MACE-MPA-0 (machine-learned potential) run on orthorhombic CrMnTe2 (space group No. 51), Pmma before structural optimization (remark: doubtful: it relaxed to a cell whose proportions differ from the given one's by over 8%) finished: isotropic shear modulus μ (Hill approximation) = 21.82 GPa, VRH-averaged elastic modulus E = 56.84 GPa, isotropic Poisson ratio (VRH) = 0.302, longitudinal wave velocity of the polycrystalline aggregate = 3.478 km/s, polycrystalline transverse sound velocity = 1.851 km/s, Θ_D (elastic) = 214.7 K